DFT results

When CoFePdPt (Pmmm) is calculated with EAM (force field) (remark: without LO-TO splitting), the highest phonon wavenumber at q = 0 (without LO–TO splitting) is 254 cm⁻¹. We ran optB88-vdW on TaYBr7Cl (No. 1) (+1.2% biaxial strain in the (100) plane) and found that its calculated lowest direct band-gap energy E<sub>dir</sub> is 1.469 eV. When CuOSSr (Pmmm) is calculated with PBEsol, the E<sub>f</sub> is -1.29 eV atom⁻¹. We ran HSE06 on a sheet of AsNbTe4 (remark: doubtful: this k-mesh is coarse for a metal) and found that its WF is 4.68 eV. When AlAsO<sub>4</sub> (I-4) (-1% uniaxial deformation along [001]) is calculated with PBEsol, the lowest q = 0 optical phonon frequency ν<sub>opt</sub> (minus sign if imaginary) is 136.1 cm⁻¹, the ⟨ε<sub>∞</sub>⟩ is 2.443, the mean long-wavelength refractive index is 1.563 and the linear birefringence (e-ray index minus o-ray index) is 0.006. When unstrained AlAsO4 (trigonal, P3121) is measured, the refractive index is 1.596 (at 589.6 nm). We ran r2SCAN on B<sub>3</sub>PSb<sub>2</sub> (I-4m2) (remark: doubtful: it includes the strain energy of another functional's geometry) and found that its E<sub>f</sub> is 0.19 eV atom⁻¹. We ran PBEsol on C<sub>6</sub>NbSi<sub>5</sub> (P3m1) ((0001) biaxial strain, ε = -0.8%) and found that its calculated E<sub>gap</sub> is 0.00 eV. When kesterite Cu2ZnSnSe4 (I-4) (-4.5% uniaxial strain along [001], other dimensions held) is calculated with PBE, the ⟨d<sub>NN</sub>⟩ is 2.431 Å, the d<sub>min</sub>(Cu–first shell) is 2.399 Å and the distance from Cu to its farthest first-shell neighbor is 2.404 Å.